* orthorhombic HfNb3N4 (space group Imm2), +1% biaxial strain in the (100) plane: DFT (r2SCAN) longest Hf–neighbour distance in the first coordination sphere 2.256 angstrom, strain component in the direction normal to (100) -0.600 %